Computed values

binary-encounter-Bethe (BEB) theory on G0W0 levels//ωB97X-D3(BJ) run on gaseous Rh(EtCp)(cod), name: (1,5-cyclooctadiene)(ethylcyclopentadienyl)rhodium (remark: not checked against measurements) finished: 50 eV total electron ionisation (EI) cross-section = 46.5 Å², 70 eV total electron ionisation (EI) cross-section = 48.5 Å², 100 eV total electron ionisation (EI) cross-section = 46.8 Å², 200 eV total electron ionisation (EI) cross-section = 36.7 Å², 500 eV total electron ionisation (EI) cross-section = 21.4 Å², 1000 eV total electron ionisation (EI) cross-section = 12.9 Å²
binary-encounter-Bethe (BEB) theory on G0W0 levels//ωB97X-D3(BJ) run on gaseous HfHCl, name: chlorohydridohafnium (remark: not checked against measurements; spin-contaminated) finished: 50 eV total electron ionisation (EI) cross-section = 9.73 Å², 70 eV total electron ionisation (EI) cross-section = 9.69 Å², 100 eV total electron ionisation (EI) cross-section = 9.00 Å², 200 eV total electron ionisation (EI) cross-section = 6.74 Å², 500 eV total electron ionisation (EI) cross-section = 3.80 Å², 1000 eV total electron ionisation (EI) cross-section = 2.27 Å²
binary-encounter-Bethe (BEB) theory on G0W0 levels//ωB97X-D3(BJ) run on gaseous CoCp(chd), name: (1,3-cyclohexadiene)(cyclopentadienyl)cobalt (remark: not checked against measurements) finished: 50 eV total electron ionisation (EI) cross-section = 30.2 Å², 70 eV total electron ionisation (EI) cross-section = 32.2 Å², 100 eV total electron ionisation (EI) cross-section = 31.7 Å², 200 eV total electron ionisation (EI) cross-section = 25.9 Å², 500 eV total electron ionisation (EI) cross-section = 15.7 Å², 1000 eV total electron ionisation (EI) cross-section = 9.65 Å²
binary-encounter-Bethe (BEB) theory on G0W0 levels//ωB97X-D3(BJ) run on gaseous TaHCl3, name: trichlorohydridotantalum (remark: not checked against measurements) finished: 50 eV total electron ionisation (EI) cross-section = 14.8 Å², 70 eV total electron ionisation (EI) cross-section = 15.3 Å², 100 eV total electron ionisation (EI) cross-section = 14.6 Å², 200 eV total electron ionisation (EI) cross-section = 11.3 Å², 500 eV total electron ionisation (EI) cross-section = 6.47 Å², 1000 eV total electron ionisation (EI) cross-section = 3.88 Å²